DFT results

1. transition state for the insertion reaction AlCl3 + GeH2 → Al(GeH2Cl)Cl2 in the gas phase, elementary reaction 2 of 2 in the spin-singlet route: ωB97X-D3(BJ) r(Al–Cl) of the scissile bond 3.10 Å, Mayer bond order of the Al–Cl bond broken in the reaction 0.16, Al-Ge bond distance (bond that forms during the reaction) 2.40 Å, bond order (Mayer) of the Al–Ge bond formed on going from reactants to products 0.91, Ge-Cl bond distance (bond that forms during the reaction) 2.21 Å, bond order (Mayer) of the Ge–Cl bond formed on going from reactants to products 0.89
2. entrance-channel complex of the gas-phase Sn(CH3)3Cl + Al(CH3)3 → Sn(CH3)4 + Al(CH3)2Cl exchange reaction, spin multiplicity 1: ωB97X-D3(BJ) Al-Cl bond distance (bond that forms during the reaction) 2.49 Å, bond order (Mayer) of the Al–Cl bond formed on going from reactants to products 0.36
3. ligand-exchange intermediate for W(CH3)Cl4(g) + Al(CH3)3(g) → W(CH3)2Cl3(g) + Al(CH3)2Cl(g), doublet, old and new bonds both present: ωB97X-D3(BJ) Al-Cl bond distance (bond that forms during the reaction) 2.18 Å, bond order (Mayer) of the Al–Cl bond formed on going from reactants to products 0.83
4. intermediate of the gas-phase ligand exchange ScCp2Cl + Al(CH3)3 → Sc(CH3)Cp2 + Al(CH3)2Cl, spin multiplicity 1, containing both the breaking and the forming bonds: ωB97X-D3(BJ) Al-Cl bond distance (bond that forms during the reaction) 2.28 Å, bond order (Mayer) of the Al–Cl bond formed on going from reactants to products 0.58
5. ligand-exchange intermediate for Ru(CH3)2Cl2(g) + Al(CH3)3(g) → Ru(CH3)3Cl(g) + Al(CH3)2Cl(g), triplet, both the breaking and the forming bonds present: ωB97X-D3(BJ) Al-Cl bond distance (bond that forms during the reaction) 2.19 Å, bond order (Mayer) of the Al–Cl bond formed on going from reactants to products 0.79